DFT results

* disordered RuO2 layer on Ru(0001), with 3.8 OH per nm² (a model of ruthenium's native oxide), reaction Mo(NtBu)2(NMe2)2 → C12H29MoN4* + H* (by C-H scission; Mo(NtBu)2(NMe2)2 = bis(tert-butylimido)bis(dimethylamido)molybdenum), 1.57 nm² cell: r2SCAN+rVV10 (remark: one patch of a glass that a learned potential made) qB(reacting Ru, TS) from Bader charge analysis 1.21 e, qB(reacting C, TS) from Bader charge analysis 0.64 e, qB(reacting H, TS) from Bader charge analysis -0.08 e
* bare (0001) face of ruthenium, reaction Ru(EtCp)2 → C14H17Ru* + H* (by C-H scission; Ru(EtCp)2 = bis(ethylcyclopentadienyl)ruthenium) at a full inhibitor layer of (3-aminopropyl)triethoxysilane (bound by APTES → SiC9H22NO3* + ½ H2; 1.3 per nm²), 1.57 nm² cell: r2SCAN+rVV10 (remark: the inhibitors move aside, over an unknown barrier) qB(reacting Ru, TS) from Bader charge analysis 0.06 e, qB(reacting C, TS) from Bader charge analysis -0.28 e, qB(reacting H, TS) from Bader charge analysis -0.02 e
* amorphous Si3N4 with 4.3 NH2 and 4.3 NH per nm², carrying the product of N-H* + Ru(dmpd)2 → N-Ru(dmpd)* + Hdmpd, reaction Ru(dmpd)* + H2 → RuH* + Hdmpd, 1.16 nm² cell: r2SCAN+rVV10 (remark: one patch of a glass that a learned potential made; the precursor's own reaction is doubtful; the saddle covers only part of the step; the slab has a lower form) qB(reacting Ru, TS) from Bader charge analysis 0.83 e
* bare (111) face of copper, reaction Ru(PhEt)(Et-chd) → Ru(PhEt)* + Et-chd* (Ru(PhEt)(Et-chd) = (1-ethyl-1,4-cyclohexadiene)(ethylbenzene)ruthenium), 1.48 nm² cell: r2SCAN+rVV10 (remark: its electronic state is in doubt; the saddle covers only part of the step; the saddle may be that of another motion) qB(reacting Ru, TS) from Bader charge analysis 0.37 e